First-principles data

Task: estimate the r²SCAN+rVV10 result for C20H24Mo2N2O8 (space group P-1).
Answer: shear modulus 6.9 GPa, Young's modulus 17.8 GPa, Poisson ratio 0.28, density 1.90 g/cm³, hydrostatic bulk modulus 12.1 GPa and universal anisotropy index 5.4

Task: estimate the r²SCAN+rVV10 result for WMoTeSe3 (space group P-6m2).
Answer: shear modulus 35.0 GPa, Young's modulus 84.7 GPa, Poisson ratio 0.21, density 8.17 g/cm³, hydrostatic bulk modulus 37.6 GPa and universal anisotropy index 3.7

Task: estimate the r²SCAN+U+rVV10 result for C2H14F2Fe2N2O10S2 (space group P-1).
Answer: shear modulus 18.7 GPa, Young's modulus 48.5 GPa, Poisson ratio 0.30, density 2.46 g/cm³, hydrostatic bulk modulus 38.1 GPa and universal anisotropy index 1.0

Task: estimate the r2SCAN result for Ho5Ru19P12 (space group P-62m).
Answer: shear modulus 94.4 GPa, Young's modulus 249 GPa, Poisson ratio 0.32, density 9.79 g/cm³, hydrostatic bulk modulus 225 GPa and universal anisotropy index 0.29

Task: estimate the r2SCAN result for Cu4Au3Al2 (space group P-1).
Answer: shear modulus 33.3 GPa, Young's modulus 93.0 GPa, Poisson ratio 0.40, density 11.8 g/cm³, hydrostatic bulk modulus 149 GPa and universal anisotropy index 6.2

Task: estimate the r2SCAN result for MgScNb2N4 (space group P2/m).
Answer: shear modulus 156 GPa, Young's modulus 387 GPa, Poisson ratio 0.24, density 6.06 g/cm³, hydrostatic bulk modulus 250 GPa and universal anisotropy index 0.20

Q: What does r²SCAN+rVV10 give for AgCuCdSiTe4 (space group I-4)?
A: The shear modulus is 18.6 GPa, the Young's modulus is 49.8 GPa, the Poisson ratio is 0.34, the density is 5.85 g/cm³, the hydrostatic bulk modulus is 52.2 GPa and the universal anisotropy index is 0.83.

Q: What does r2SCAN give for ZrPdZn (space group Cmcm)?
A: The shear modulus is 45.4 GPa, the Young's modulus is 123 GPa, the Poisson ratio is 0.36, the density is 8.44 g/cm³, the hydrostatic bulk modulus is 142 GPa and the universal anisotropy index is 0.85.

Q: What does r²SCAN+rVV10 give for BaAg2SnSe4 (space group I222)?
A: The shear modulus is 15.1 GPa, the Young's modulus is 40.0 GPa, the Poisson ratio is 0.32, the density is 5.89 g/cm³, the hydrostatic bulk modulus is 34.6 GPa and the universal anisotropy index is 0.55.
When it is measured, the density is 5.88 g/cm³ (orthorhombic, calculated from X-ray cell).

Q: What does r²SCAN+rVV10 give for ordered In0.5Al0.5I2 (space group P2_1/m)?
A: The shear modulus is 5.3 GPa, the Young's modulus is 13.7 GPa, the Poisson ratio is 0.29, the density is 4.38 g/cm³, the hydrostatic bulk modulus is 10.9 GPa and the universal anisotropy index is 0.48.

Task: estimate the r2SCAN result for CsTm(SeO3)Cl2 (space group P2_1/c).
Answer: shear modulus 13.7 GPa, Young's modulus 35.3 GPa, Poisson ratio 0.29, density 4.20 g/cm³, hydrostatic bulk modulus 21.0 GPa and universal anisotropy index 5.7

Task: estimate the r2SCAN result for Fe5Ni4 (space group I4/mmm).
Answer: shear modulus 72.2 GPa, Young's modulus 193 GPa, Poisson ratio 0.33, density 8.37 g/cm³, hydrostatic bulk modulus 191 GPa and universal anisotropy index 2.2